DFT results

Co3Pd3Ni (R3m), (11-20) surface, 5.2 Å film by r2SCAN => surface energy 1.84 J/m²
wolframite-type gallium orthotantalate, Zn incorporated on the Ta sublattice, 1 of 4 replaced by r2SCAN => substitution energy 11.40 eV
CoPt3 (#166), (11-20) surface plane, t_film = 4.1 Å by HSE06 => work function 4.68 eV
VW3CN3 (#156), neutral C vacancy defect, calculated in a cell of 32 atoms by HISS+SOC => density of states within about 0.4 eV of the Fermi level 0.314 states/eV per atom
Ce4Rh12Si (#229), neutral Ce vacancy defect, calculated in a cell of 34 atoms by HSEsol => density of states within about 0.4 eV of the Fermi level 0.722 states/eV per atom
TiNb5Mo6 (#71), neutral Nb vacancy defect (site 2 of 3), calculated in a cell of 24 atoms by PBEsol => density of states within about 0.4 eV of the Fermi level 0.946 states/eV per atom
La3YNi8 (#8) by r²SCAN+SOC => density of states within about 0.4 eV of the Fermi level 0.618 states/eV per atom
Pd2AuSn4 (#12) by HSE06 => calculated band gap 0.00 eV
BaGaAlTe4 (#125), (100) surface plane, t_film = 8.4 Å by r²SCAN+D4 => calculated band gap 2.03 eV
TaPt (#63), (110) surface plane, t_film = 10.8 Å by PET-MAD-S 1.6 (machine-learned potential) => surface energy 2.34 J/m²
BaAu2GaGe (P4/nmm), (100) surface, 6.9 Å film by LDA => work function 3.72 eV
FeCo2Al3 (P4/mmm) by PBEsol => density of states within about 0.2 eV of the Fermi level 0.592 states/eV per atom, spin polarisation near the Fermi level -45.14 %, largest spin moment on one atom 0.433 μB